Q: What does RPBE ΔSCF on r²SCAN+rVV10 geometries give for a C atom (in C2H6Ga; bonded to 3 H and Ga; one of 2 alike) of the adsorbed product of the step GaMe3 → GaMe2* + Me* on clean Pt(111) (surface coverage 0.94 nm⁻²) (remark: its lab check passed, but had no case like this; the program warned about the relaxation's electronic state; the product may have lower forms)?
A: The C 1s BE (vs. E_F, one-point calibration to experiment) is 282.64 eV.

Task: estimate the RPBE//rev-vdW-DF2 result for the reaction Zr(MeCp)* + H* → Zr* + MeCpH* on Si-terminated ZrSi2(021) (axes c < a < b) (MeCpH: 1-methylcyclopentadiene) (remark: this method puts whole depositions too far uphill).
Answer: reaction energy with each species adsorbed separately 2.39 eV

Task: estimate the HISS result for an O vacancy with added NH near the interface of SiO2 on the polar faces of 4H-SiC (model 3) (0.8 Å into the amorphous SiO2 from interface 1, the Si face, (0001), of 4H-SiC against SiO2) (remark: one site in one model; the passivant doesn't stay bonded at the defect; its rebonding leaves an atom further out short of a bond; not checked against measurements).
Answer: NH binding energy (positive = bound) vs. the free radical, charge state +1 before and after 5.78 eV

Q: What does DD-PBE0 + transition-state theory with r²SCAN prefactors give for H interstitial in 2:1:1 (In:Ga:Zn) amorphous In-Ga-Zn oxide (remark: a learned potential made the glass; the activation energy is too high, to judge by measurements)?
A: The σ_Ea of the defect diffusion coefficient over samples, charge +1, 100 to 400 °C is 0.19 eV.